r2SCAN meta-GGA predicts that LaBe2Si2 (I4/mmm) has a calculated electronic band gap of 0.0 eV.